First-principles data

When a Zn atom (bonded to 4 O; 3.66 Å from the defect) at an O vacancy holding one H (charge -1; as H on metal; the missing O was bonded to 1 In and 2 Zn; nearest metals Zn at 1.9 Å, Zn at 2.2 Å, In at 2.4 Å, In at 2.8 Å and Zn at 3.1 Å) in In-Ga-Zn oxide (amorphous, 2:1:3 metal atomic ratio) is calculated with HSE06 on r2SCAN geometries (remark: such values missed their lab check; a learned potential made the glass; it may ionize in a larger cell; metals trap two of the electrons, and in HSE06 such forms are almost never as stable as charge +1), the quadrupole coupling C_Q of ⁶⁷Zn is 28.7 MHz.
When a Zn atom (with a share of the trapped electrons; neighbours O at 1.91 and 2.03 Å; nearest metal Ga at 2.50 Å; 1.75 Å from the defect) at an O vacancy (charge 0; the missing O was bonded to 1 Ga and 3 Zn; nearest metals Zn at 1.7 Å, Ga at 1.8 Å, Zn at 2.2 Å, Zn at 3.3 Å and Zn at 3.5 Å) in low-density amorphous InGaZnO4 (5.53 g/cm³) is calculated with r²SCAN (remark: such values missed their lab check; a learned potential made the glass), the quadrupole coupling C_Q of ⁶⁷Zn is 38.0 MHz and the field-gradient asymmetry η is 0.61.
We ran r2SCAN with semicore states on a Zn atom (bonded to 4 O at 1.90 to 2.00 Å) in In-Ga-Zn oxide (amorphous, 4:2:3 metal atomic ratio) (defect-free, quenched sample 1) (remark: such values missed their lab check; a learned potential made the glass) and found that its quadrupole coupling C_Q of ⁶⁷Zn is 25.9 MHz.
We ran HSE06 on r2SCAN geometries on a Zn atom (bonded to 4 O; 3.13 Å from the defect) at an O vacancy (charge +2; the missing O was bonded to 2 Ga and 2 Zn; nearest metals Zn at 1.6 Å, Zn at 2.1 Å, Ga at 2.4 Å, Ga at 2.9 Å and Zn at 3.1 Å) in amorphous Ga-Zn oxide (Ga:Zn = 1:2) (remark: such values missed their lab check; a learned potential made the glass; includes a lasting rearrangement of the glass) and found that its quadrupole coupling C_Q of ⁶⁷Zn is -10.5 MHz.
We ran LAK on r2SCAN geometries on a Zn atom (bonded to 4 O at 1.90 to 2.05 Å) in In-Ga-Zn oxide (amorphous, 2:2:1 metal atomic ratio) (defect-free, quenched sample 8) (remark: such values missed their lab check; a learned potential made the glass) and found that its quadrupole coupling C_Q of ⁶⁷Zn is 24.9 MHz.
When a Zn atom (bonded to 4 O; 3.27 Å from the defect) at interstitial H (charge -1; as a hydroxyl; nearest metals In at 2.4 Å, Zn at 2.5 Å, Zn at 2.6 Å, Zn at 2.8 Å and Zn at 2.9 Å) in amorphous In-Zn oxide (In:Zn = 1:3) is calculated with r²SCAN (remark: such values missed their lab check; a learned potential made the glass; it may ionize in a larger cell; metals trap two of the electrons, and in HSE06 such forms are almost never as stable as charge +1; includes a lasting rearrangement of the glass), the quadrupole coupling C_Q of ⁶⁷Zn is 19.0 MHz and the field-gradient asymmetry η is 0.87.
We ran LAK on r2SCAN geometries on a Zn atom (bonded to 5 O; 3.87 Å from the defect) at interstitial H (charge -1; as a hydroxyl; nearest metals Zn at 2.3 Å, Zn at 2.3 Å, Ga at 2.5 Å, Ga at 2.8 Å and In at 3.0 Å) in In-Ga-Zn oxide (amorphous, 1:1:2 metal atomic ratio) (remark: such values missed their lab check; a learned potential made the glass; metals trap two of the electrons, and in HSE06 such forms are almost never as stable as charge +1; the sign means little, as η is near 1) and found that its quadrupole coupling C_Q of ⁶⁷Zn is 17.5 MHz.
When a Zn atom (bonded to 4 O; 3.28 Å from the defect) at an O vacancy holding two H (charge +2; as one H on metal and a hydroxyl; the missing O was bonded to 1 In and 3 Zn; nearest metals Zn at 1.9 Å, Zn at 2.2 Å, In at 2.3 Å, Zn at 2.8 Å and Zn at 3.1 Å) in amorphous indium-zinc oxide (1:5 In:Zn) is calculated with LAK on r2SCAN geometries (remark: such values missed their lab check; a learned potential made the glass; the sign means little, as η is near 1), the quadrupole coupling C_Q of ⁶⁷Zn is -26.6 MHz.
We ran r²SCAN on a Zn atom (bonded to 4 O; 3.41 Å from the defect) at an O vacancy (charge +2; the missing O was bonded to 3 In and 1 Zn; nearest metals Zn at 2.1 Å, In at 2.2 Å, In at 2.5 Å, In at 2.7 Å and Zn at 3.4 Å) in amorphous indium-zinc oxide (1:1 In:Zn) (remark: such values missed their lab check; a learned potential made the glass) and found that its quadrupole coupling C_Q of ⁶⁷Zn is 15.0 MHz and its field-gradient asymmetry η is 0.69.
When a Zn atom (bonded to 4 O; 3.43 Å from the defect) at an O vacancy holding two H (charge +2; as one H on metal and a hydroxyl; the missing O was bonded to 2 In, 1 Ga and 1 Zn; nearest metals Ga at 1.9 Å, Zn at 2.4 Å, In at 2.7 Å, In at 3.0 Å and In at 3.7 Å) in In-Ga-Zn oxide (amorphous, 3:2:1 metal atomic ratio) is calculated with LAK on r2SCAN geometries (remark: such values missed their lab check; a learned potential made the glass), the quadrupole coupling C_Q of ⁶⁷Zn is 34.2 MHz.
We ran r2SCAN with semicore states on a Zn atom (bonded to 4 O at 1.89 to 2.04 Å) in amorphous In-Ga-Zn oxide (In:Ga:Zn = 1:1:4) (defect-free, quenched sample 3) (remark: such values missed their lab check; a learned potential made the glass) and found that its quadrupole coupling C_Q of ⁶⁷Zn is -26.1 MHz.
When a Zn atom (bonded to 4 O; 3.36 Å from the defect) at interstitial H (charge -1; as H on metal; nearest metals In at 1.8 Å, Zn at 1.9 Å, In at 2.3 Å, Ga at 2.5 Å and Zn at 3.4 Å) in In-Ga-Zn oxide (amorphous, 5:1:3 metal atomic ratio) is calculated with LAK on r2SCAN geometries (remark: such values missed their lab check; a learned potential made the glass; usually not the lowest form at this charge), the quadrupole coupling C_Q of ⁶⁷Zn is 14.8 MHz.
When a Zn atom (bonded to 4 O; 3.07 Å from the defect) at interstitial H (charge -1; as H on metal; nearest metals In at 1.9 Å, In at 2.0 Å, Zn at 3.1 Å, Zn at 3.3 Å and Zn at 3.5 Å) in In-Ga-Zn oxide (amorphous, 2:1:2 metal atomic ratio) is calculated with LAK on r2SCAN geometries (remark: such values missed their lab check; a learned potential made the glass; usually not the lowest form at this charge; includes a lasting rearrangement of the glass), the quadrupole coupling C_Q of ⁶⁷Zn is -23.1 MHz.
We ran LAK on r2SCAN geometries on a Zn atom (with a share of the trapped electrons; neighbours O at 1.95, 1.98 and 2.37 Å; nearest metal Zn at 2.41 Å; 2.38 Å from the defect) at interstitial H (charge -1; as a hydroxyl; nearest metals Zn at 2.4 Å, Zn at 2.4 Å, Zn at 2.6 Å, Zn at 2.6 Å and Zn at 2.7 Å) in amorphous gallium-zinc oxide (1:5 Ga:Zn) (remark: such values missed their lab check; a learned potential made the glass; metals trap two of the electrons, and in HSE06 such forms are almost never as stable as charge +1; includes a lasting rearrangement of the glass) and found that its quadrupole coupling C_Q of ⁶⁷Zn is 35.0 MHz and its field-gradient asymmetry η is 0.63.
When a Zn atom (bonded to 5 O; 3.81 Å from the defect) at interstitial H (charge +1; as a hydroxyl; nearest metals Ga at 2.4 Å, Zn at 2.4 Å, Zn at 2.6 Å, Ga at 3.2 Å and Zn at 3.4 Å) in In-Ga-Zn oxide (amorphous, 1:3:6 metal atomic ratio) is calculated with HSE06 on r2SCAN geometries (remark: such values missed their lab check; a learned potential made the glass), the quadrupole coupling C_Q of ⁶⁷Zn is -26.8 MHz.
We ran HSE06 on r2SCAN geometries on a Zn atom (bonded to 4 O at 1.93 to 2.25 Å) in In-Ga-Zn oxide (amorphous, 5:1:6 metal atomic ratio) (defect-free, quenched sample 2) (remark: such values missed their lab check; a learned potential made the glass) and found that its quadrupole coupling C_Q of ⁶⁷Zn is 26.6 MHz.